Calculations on the Σ11 (332)[1-10] symmetric tilt grain boundary in bcc Ta with DFT (r2SCAN) yield a minimum Ta-Ta distance of 2.62 Å.